Simulation summary

| Crystal | Symmetry | Case | Method | Bulk modulus B$_{0}$ [GPa] |
|---|---|---|---|---|
| B2 AuLu | - | - | r²SCAN | 107 |
| In$_{2}$CoSc | Cmcm | treated as non-magnetic | r²SCAN | 91 |